Crystal	Space group	Case	Functional	Remark	Isotropic ²⁷Al hyperfine coupling a [MHz]	Axial ²⁷Al hyperfine coupling b (A∥ = a + 2b) [MHz]
wurtzite AlN	#186	boron atom occupying an aluminum lattice site neighboring a boron atom occupying an aluminum lattice site, charge -1, spin 1/2, about C1 symmetry, nucleus: Al with 4 N at 1.90 to 1.96 Å, 3.06 Å from the atom with the most spin	DFT-HSE06	this charge is never the stable one; the isotropic part lacks core polarization	30.0	1.75